Task: estimate the r2SCAN+rVV10 result for the Cu3Au(111)–ZrC(001) interface.
Answer: work of separation 2.17 J m⁻², work of adhesion (limited to the metal's work of cohesion) 2.17 J m⁻², contact angle θ 70.4 degrees and equilibrium interface separation d_eq 2.34 Å

Q: What does r2SCAN+rVV10 with HSE06 band edges give for the NiAl(110)–CaZrO3(001) interface?
A: The electron Schottky barrier is 1.67 eV.

Q: What does r2SCAN+rVV10 give for SrTiO3(110) (Pm-3m) on ZrGeTe4(010) (Cmc2_1)?
A: The work of separation is 0.364 J m⁻², the minimum distance across the interface d_min is 2.79 Å and the interfacial dipole energy is 0.0809 eV.

Task: estimate the r2SCAN+rVV10 result for OsP2(101) (Pnnm) on NaBr(100) (Fm-3m).
Answer: work of separation 0.415 J m⁻², minimum distance across the interface d_min 2.96 Å and interfacial dipole energy 1.13 eV

Task: estimate the r2SCAN+rVV10 with HSE06 band edges result for Rb2PtC2(10-10) (P-3m1) with an YSe(100) (Fm-3m) overlayer (remark: this method failed a lab check: a barrier's change between two metals on one substrate).
Answer: electron Schottky barrier 1.20 eV and hole Schottky barrier 0.283 eV

Q: What does r2SCAN+rVV10 give for P42/nmc ZrO2(101) on P-6m2 InSe(0001)?
A: The work of separation is 0.348 J m⁻², the minimum distance across the interface d_min is 3.09 Å and the interfacial dipole energy is 0.309 eV.

Task: estimate the r2SCAN+rVV10 with HSE06 band edges result for P4/nmm BaHCl(001) on Pbca HfO2(001).
Answer: valence band lineup (BaHCl measured from HfO2) 1.85 eV and conduction band lineup (BaHCl measured from HfO2) 0.270 eV

Task: estimate the r2SCAN+rVV10 result for Cmc21 Rb2Se3(110) on Pnma GeSe(100).
Answer: work of separation 0.270 J m⁻², minimum distance across the interface d_min 2.92 Å and interfacial dipole energy -0.911 eV

Q: What does r2SCAN+rVV10 give for V3S(100) (I-42m) on MgO(100) (Fm-3m), coincidence cell 2 (remark: this method failed a lab check: work of separation)?
A: The work of separation is 1.03 J m⁻².

Task: estimate the r2SCAN+rVV10 with HSE06 band edges result for a film of SnO(001) (P4/nmm) on In6S7(001) (P2_1/m).
Answer: valence band lineup (SnO measured from In6S7) 0.456 eV and conduction band lineup (SnO measured from In6S7) -0.00729 eV

Task: estimate the r2SCAN+rVV10 result for ScSb(100) (Fm-3m) on WSi2(001) (I4/mmm).
Answer: work of separation 1.56 J m⁻², minimum distance across the interface d_min 2.52 Å and ΔΦ (ScSb relative to WSi2) -0.313 eV

Q: What does r2SCAN+rVV10 with HSE06 band edges give for 1L PdSe2 contacted by Au(110) (remark: this method failed a lab check: a barrier's change between two contacts, against spectra)?
A: The electron Schottky barrier is 0.826 eV and the hole Schottky barrier is 1.42 eV.

Q: What does r2SCAN+rVV10 give for BeSiN2(010) (Pna2_1) on CaMg2N2(10-11) (P-3m1)?
A: The work of separation is 1.74 J m⁻², the minimum distance across the interface d_min is 1.77 Å and the interfacial dipole energy is 2.60 eV.

Q: What does r2SCAN+rVV10 with HSE06 band edges give for a film of AlO2H(100) (Pnma) on DyNiSb(100) (F-43m) (remark: 4f levels left out)?
A: The valence band lineup (AlO2H measured from DyNiSb) is -5.26 eV and the conduction band lineup (AlO2H measured from DyNiSb) is 2.16 eV.

Q: What does r2SCAN+rVV10 with HSE06 band edges give for a film of Ag3PO4(110) (P-43n) on CdS(110) (F-43m)?
A: The valence band lineup (Ag3PO4 measured from CdS) is 0.324 eV and the conduction band lineup (Ag3PO4 measured from CdS) is -0.0173 eV.

Q: What does r2SCAN+rVV10 give for TaO2(110) (P4_2/mnm) on CdS(10-10) (P6_3mc)?
A: The minimum distance across the interface d_min is 2.24 Å and the interfacial dipole energy is 0.379 eV.

Task: estimate the r2SCAN+rVV10 result for HfSi(001) (Pnma) on BaMg2P2(0001) (P-3m1) (remark: this method failed a lab check: work of separation).
Answer: work of separation 1.45 J m⁻²

Task: estimate the r2SCAN+rVV10 result for In(110) (I4/mmm) on Mo2N(001) (I4_1/amd).
Answer: work of separation 2.13 J m⁻², minimum distance across the interface d_min 2.59 Å and ΔΦ (In relative to Mo2N) 0.342 eV

Q: What does r2SCAN+rVV10 give for Fm-3m Ag(100) on Fm-3m Li2S(111)?
A: The minimum distance across the interface d_min is 2.59 Å and the interfacial dipole energy is 1.52 eV.

Task: estimate the r2SCAN+rVV10 with HSE06 band edges result for the Os(0001)–YOF(0001) interface.
Answer: electron Schottky barrier 3.31 eV

Q: What does r2SCAN+rVV10 with HSE06 band edges give for a bilayer with GeI2 on top of Bi2Te3 (remark: this method failed a lab check: barrier for holes)?
A: The valence band lineup (Bi2Te3 measured from GeI2) is 0.647 eV.

Q: What does r2SCAN+rVV10 with HSE06 band edges give for a film of ZrS2(0001) (P-3m1) on BN(0001) (P6_3/mmc), coincidence cell 2?
A: The valence band lineup (ZrS2 measured from BN) is -0.135 eV and the conduction band lineup (ZrS2 measured from BN) is -3.98 eV.

Task: estimate the r2SCAN+rVV10 result for Zr(0001) (P6_3/mmc) on ZrH2(101) (I4/mmm).
Answer: work of separation 2.78 J m⁻², minimum distance across the interface d_min 2.05 Å and ΔΦ (Zr relative to ZrH2) 0.589 eV

Q: What does r2SCAN+rVV10 give for P63/mmc InGaO3(10-12) on I4/mmm Na2HgO2(001)?
A: The work of separation is 0.567 J m⁻², the minimum distance across the interface d_min is 2.31 Å and the interfacial dipole energy is 1.97 eV.

Q: What does r2SCAN+rVV10 give for AlP(110) (F-43m) on PbI2(0001) (P6_3mc) [4H polytype], coincidence cell 2?
A: The work of separation is 0.210 J m⁻², the minimum distance across the interface d_min is 3.62 Å and the interfacial dipole energy is 0.321 eV.

Task: estimate the r2SCAN+rVV10 with HSE06 band edges result for BaSb2O6(10-12) (P-31m) with a LaZn5(10-10) (P6/mmm) overlayer (remark: this method failed a lab check: a barrier's change between two metals on one substrate).
Answer: electron Schottky barrier 0.154 eV and hole Schottky barrier 4.71 eV

Task: estimate the r2SCAN result for hexagonal Bi2CoZr6 [P-62m].
Answer: smallest supercell area lattice-matched to diamond(001) within 2% 203 Å² and misfit strain for the best simple match to diamond(001) 10.0 %

Task: estimate the r2SCAN+rVV10 result for NaRhO2(10-14) (R-3m) on MgO(100) (Fm-3m).
Answer: work of separation 2.37 J m⁻², minimum distance across the interface d_min 2.05 Å and interfacial dipole energy -0.302 eV

Task: estimate the r2SCAN+rVV10 result for Gd2BiO2(001) (I4/mmm) on AlSb(100) (F-43m).
Answer: minimum distance across the interface d_min 3.11 Å and interfacial dipole energy 0.0678 eV

Task: estimate the r2SCAN result for tetragonal TaBa2O4 [I4/mmm].
Answer: average volume per atom 16.0 Å³/atom

Task: estimate the r2SCAN+rVV10 with HSE06 band edges result for a film of MgS(100) (Fm-3m) on CuAlTe2(110) (I-42d).
Answer: valence band lineup (MgS measured from CuAlTe2) -2.24 eV and conduction band lineup (MgS measured from CuAlTe2) -0.518 eV

Task: estimate the r2SCAN+rVV10 result for SrGd2O4(100) (Pnma) on WSe2(0001) (P6_3/mmc).
Answer: work of separation 0.396 J m⁻², minimum distance across the interface d_min 3.21 Å and interfacial dipole energy -0.436 eV